Q: What does r2SCAN give for amorphous Fe65Ge35 (remark: a learned potential made the glass; this method failed its lab check)?
A: The κ_lat at room temperature is 0.79 W/mK.

Task: estimate the r2SCAN result for amorphous Co73Zr15B12 (remark: a learned potential made the glass; this method failed its lab check).
Answer: κ_lat at room temperature 0.78 W/mK

Task: estimate the r2SCAN result for amorphous Fe46Co38B16 (remark: a learned potential made the glass; this method failed its lab check).
Answer: κ_lat at room temperature 0.95 W/mK

Q: What does r2SCAN give for amorphous Fe52Co28Zr20 (remark: a learned potential made the glass; some cells are partly ordered; this method failed its lab check)?
A: The κ_lat at room temperature is 0.78 W/mK.

Q: What does r2SCAN give for amorphous Ni81P19 (remark: a learned potential made the glass; this method failed its lab check)?
A: The κ_lat at room temperature is 0.94 W/mK.

Task: estimate the r2SCAN result for amorphous Co35Fe30P23Si12 (remark: a learned potential made the glass; this method failed its lab check).
Answer: κ_lat at room temperature 0.78 W/mK

Q: What does r2SCAN give for amorphous Fe84.7B7.8P3.8Si2.8Cu0.7C0.2 (remark: a learned potential made the glass; this method failed its lab check)?
A: The κ_lat at room temperature is 0.94 W/mK.

Task: estimate the r2SCAN result for amorphous Fe67P18Si10Ni5 (remark: a learned potential made the glass; this method failed its lab check).
Answer: κ_lat at room temperature 0.84 W/mK

Task: estimate the r2SCAN result for amorphous Mg45Fe36Zr19 (remark: a learned potential made the glass; the alloy has partly unmixed; this method failed its lab check).
Answer: κ_lat at room temperature 0.58 W/mK

Q: What does r2SCAN give for amorphous Co71B24Mo5 (remark: a learned potential made the glass; this method failed its lab check)?
A: The κ_lat at room temperature is 0.88 W/mK.

Q: What does r2SCAN give for amorphous Co72P17Nb6C5 (remark: a learned potential made the glass; this method failed its lab check)?
A: The κ_lat at room temperature is 0.77 W/mK.

Task: estimate the r2SCAN result for amorphous W64Fe18P11N7 (remark: a learned potential made the glass; some cells are partly ordered; this method failed its lab check).
Answer: κ_lat at room temperature 0.48 W/mK